| formula | symmetry | case | method | result |
|---|---|---|---|---|
| AuCu₅ | P6̄2m, hexagonal | - | DFT-r2SCAN | DOS within ~0.4 eV of EF 0.299 states/eV per atom |
| Mg3Ru2Ga3 | P-62m | - | HISS | DOS within ~0.4 eV of EF 0.357 states/eV per atom |
| InBPAs | Pmm2, orthorhombic | neutral P on the B site (P_B), 32 atoms per supercell | DFT-HSE06 | DOS within ~0.4 eV of EF 0.051 states/eV per atom |
| SrRhPF | P4/nmm, tetragonal | substitutional Ir on the Rh site (Ir_Rh), sublattice concentration 1/8 | r2SCAN+SOC | DOS within ~0.4 eV of EF 0.426 states/eV per atom |
| Hf₂Co₅B₄ | Fmmm, orthorhombic | substitutional Au on the Co site (Au_Co) (site 1 of 3), sublattice concentration 1/15 | DFT-PBEsol | DOS within ~0.4 eV of EF 0.566 states/eV per atom |
| pentavanadium octasulfide | C2/m, monoclinic | substitutional Au on the vanadium site (Au_V) (site 1 of 3), sublattice concentration 1/10 | DFT-r2SCAN | DOS within ~0.4 eV of EF 0.446 states/eV per atom; spin polarisation in the vicinity of the Fermi level 76.54 %; net spin magnetization integrated over the cell 14.5 μB; highest spin magnetic moment among all atomic sites 1.883 μB |
| SrPd2Ga | R-3m | neutral Sr vacancy (16-fold site), 48-atom cell | HISS | DOS within ~0.4 eV of EF 0.334 states/eV per atom |
| MgLaAg2 | P63/mmc | - | DFT-r2SCAN | DOS within ~0.4 eV of EF 0.697 states/eV per atom |